Calculated properties

Formula & Space group & Case & Theory & Remark & Result \\
\hline
Ga$_4$BAs$_5$ & No. 82 & neutral v$_\text{As}$ (next to 4 Ga), 40-atom simulation cell, with respect to the elemental phases & AM05 & doubtful: it includes the strain energy of another functional's geometry & ΔE$_f$ 2.87 eV \\
Ni$_2$CuIn$_2$ & - & thin film exposing the (11$\bar{2}$0) face, ~8 Å thick, indexed on the ordered crystal's axes & GGA-PBEsol & - & density of states N(E) averaged over approximately E$_F$ ± 0.2 eV 0.628 states/eV per atom \\
BaMoSbO$_6$ & No. 149 & - & GGA-PBEsol & - & E$_{form}$ -2.09 eV atom⁻¹ \\
SnGe$_{11}$ & No. 8 & - & optB88-vdW & - & density of states N(E) averaged over approximately E$_F$ ± 0.4 eV 0.050 states/eV per atom \\
YScAgCu(110) slab & No. 216 & slab thickness = 7.2 Å & HSE & - & density of states N(E) averaged over approximately E$_F$ ± 0.2 eV 0.705 states/eV per atom \\
Y$_2$TiNbSi$_2$ & No. 115 & neutral Ti$_\text{Nb}$, supercell size: 24 atoms & r²SCAN & - & mean outward displacement of first-shell atoms from the defect site -0.005 Å; maximum atomic displacement in the host lattice 0.007 Å \\
GaAl$_2$P$_2$Sb & No. 119 & - & GGA-PBEsol & - & shear modulus (VRH average) 39.40 GPa; E$_{Hill}$ 100.0 GPa; elastic stiffness constant C$_{11}$ 133.5 GPa; elastic stiffness constant C$_{12}$ 29.08 GPa; elastic stiffness constant C$_{13}$ 53.66 GPa \\
Ti$_2$V$_2$C$_3$N(11$\bar{2}$0) slab & No. 166 & slab thickness = 7.4 Å & HSE & - & computed E$_g$ 0.00 eV \\
Y2PtZn3 & Pmm2 & neutral Zn vacancy (next to 1 Pt and 2 Zn), 24-atom cell, from the pure elements & PET-OMat-S (machine-learned potential) & - & ΔE$_f$ 1.38 eV \\
CdHgSeTe & No. 156 & Sb$_\text{Se}$ (site 1 of 3), 1 of 9 replaced & HSE & - & computed energy gap between occupied and unoccupied states 0.000 eV \\
TlNiGaF$_6$(11$\bar{2}$0) slab & No. 149 & slab thickness = 7.8 Å & HISS & - & largest local magnetic moment (spin contribution) 1.818 μB \\
TiRuP(10$\bar{1}$0) slab & No. 189 & slab thickness = 5.4 Å & HSE & - & work function 4.03 eV \\
Ba$_2$SrWO$_6$(010) slab & No. 12 & slab thickness = 12.0 Å & r2SCAN+D3(BJ)-ATM & - & computed E$_g$ 3.19 eV \\
CsMg$_4$Bi$_3$ & No. 123 & In$_\text{Mg}$, 1 of 16 replaced & HSE & doubtful & energy of substitution 1.18 eV \\
Mg$_2$FeO$_4$ & No. 141 & Mn$_\text{Mg}$, 1 of 8 replaced & GGA-PBEsol & - & unit-cell edge length a 5.878 Å; unit-cell parameter c 8.310 Å; average distance from the impurity site to the 6 nearest atoms 1.916 Å; lattice volume change on a per-atom basis 0.052 % \\
La$_6$IrP$_2$Se$_3$ & No. 2 & - & r²SCAN & - & unit-cell edge length a 4.267 Å; b lattice parameter 8.728 Å; unit-cell parameter c 9.607 Å \\
ordered Hf$_{0.5}$Zr$_{0.5}$Ga(110) slab & No. 109 & slab thickness = 6.8 Å & HSE & doubtful: it includes the strain energy of another functional's geometry & γ$_{surf}$ 1.79 J m-2 \\
Ir3Ge & I4/mcm & (101) surface, 8.8 Å film & TM & - & work function 5.00 eV \\
ordered Ge$_{0.5}$Si$_{0.5}$O$_2$ & No. 47 & - & HSE & - & unit-cell edge length a 2.764 Å; b lattice parameter 6.072 Å; unit-cell parameter c 6.087 Å; volumetric mass density 5.356 g/cm^3; ⟨d$_{NN}$⟩ 1.808 Å; mean nearest-neighbour (NN) distance of silicon for a coordination number of 6 1.810 Å \\
Ti$_5$WRu$_6$(001) slab & No. 71 & slab thickness = 19.4 Å & GAM & - & work function 4.25 eV \\
Hf$_6$NbC$_7$ & No. 166 & neutral O$_\text{i}$, 42-atom simulation cell, with respect to the elemental phases & MACE-MPA-0 (machine-learned potential) & - & ΔE$_f$ 0.42 eV \\
In$_3$GaAl$_2$P$_6$ & No. 21 & - & LDA & - & computed E$_g$ 1.25 eV \\
Cu2HgGeS3Se & Cm & Ga substituting for Hg, 1 in 4 & r2SCAN+D3(BJ)-ATM & doubtful & cell spin magnetic moment 0.162 μB; largest local magnetic moment (spin contribution) 0.010 μB \\
WTe2 & Pmn21 & sheet, 1 layer & r²SCAN & - & density of states N(E) averaged over approximately E$_F$ ± 0.2 eV 0.132 states/eV per atom \\
Sr3Au2Sn2 & C2/m & - & GGA-PBEsol & without LO-TO splitting & highest Γ-point phonon frequency 156 cm-1 \\
Ba2V2Ni2As3P & C2 & - & SOGGA & - & magnetization M 0.20 μ_B/atom \\
Mn2FeGa & F-43m & (110) surface, 8.0 Å film & MACE-MPA-0 (machine-learned potential) & - & γ$_{surf}$ 1.86 J m-2 \\
Mg$_2$CdO$_3$ & No. 15 & - & r²SCAN & - & computed E$_g$ 2.09 eV \\
Ag$_2$Cu & No. 156 & Pt$_\text{Ag}$ (site 6 of 6), 1 of 24 replaced & SevenNet-0 (machine-learned potential) & - & energy of substitution -0.29 eV \\
Li$_6$S$_2$Se & No. 12 & - & GGA-PBEsol & - & unit-cell edge length a 5.748 Å; b lattice parameter 5.748 Å; unit-cell parameter c 9.107 Å \\
tetragonal Ag₂BeSnTe₄ & I4̄2m, No. 121 & - & PET-MAD-S 1.6 (machine-learned potential) & - & shear modulus (VRH average) 17.55 GPa; E$_{Hill}$ 46.46 GPa; elastic stiffness constant C$_{11}$ 55.72 GPa; elastic stiffness constant C$_{12}$ 36.58 GPa; elastic stiffness constant C$_{13}$ 36.46 GPa; elastic stiffness constant C$_{33}$ 65.87 GPa \\
Ag$_2$ZnSiO$_4$ & No. 7 & - & M06-HF & - & computed maximum gap around the Fermi energy 10.02 eV; computed energy gap between occupied and unoccupied states 10.02 eV \\